Simulation summary

RPBE run on SnCdRh (Fddd), (011) surface (remark: on (011), nearest to Rh) finished: DFT-RPBE H2 dissociation barrier starting from the gas-phase molecule = 0.17 eV
RPBE run on Li3Rh4AgCd4Sn4 (P-43m), (110) surface (remark: on the LiRh2AgCd2Sn2 side of (110), nearest to Rh) finished: DFT-RPBE H2 dissociation barrier starting from the gas-phase molecule = 0.19 eV
RPBE run on Ni3ZnGaAl (P3m1), (11-20) surface (remark: on (11−20), next to Ni) finished: DFT-RPBE H2 dissociation barrier starting from the gas-phase molecule = 0.31 eV, DFT-RPBE transition state energy for dissociative chemisorption of H2 = 0.31 eV
RPBE run on PdCaAs (I4_1md), (112) surface (remark: on the Pd side of (112), next to Pd) finished: DFT-RPBE H2 dissociation barrier starting from the gas-phase molecule = 0.18 eV, DFT-RPBE transition state energy for dissociative chemisorption of H2 = 0.18 eV, RPBE dissociative adsorption energy of H2 (adjacent fragments) = -0.04 eV
RPBE run on Sc4Ir3Hg2 (I4/mmm), (001) surface (remark: on (001), nearest to Hg) finished: DFT-RPBE H2 dissociation barrier starting from the gas-phase molecule = 1.83 eV
RPBE run on InCuS2 (Cm), (010) surface (remark: on (010), nearest to In and S) finished: DFT-RPBE H2 dissociation barrier starting from the gas-phase molecule = 0.66 eV, DFT-RPBE transition state energy for dissociative chemisorption of H2 = 0.66 eV
RPBE run on Ga2Pt3GeSi3 (Imm2), (101) surface (remark: on the Si side of (101), nearest to Si) finished: DFT-RPBE H2 dissociation barrier starting from the gas-phase molecule = 1.00 eV, DFT-RPBE transition state energy for dissociative chemisorption of H2 = 1.00 eV